1. near-interfacial O vacancy in the am-Al2O3/ZnO(11-20) heterostructure, layer: amorphous Al2O3, distance from interface 2: 1.3 Å, bonded atoms: 2 Al + 1 Zn: HISS (remark: one site in one model; one charge is only metastable; a lower structure may be missing; the same calculation in HSE06 missed its lab check) energy of the +2/0 transition level relative to the valence-band edge of ZnO 4.18 eV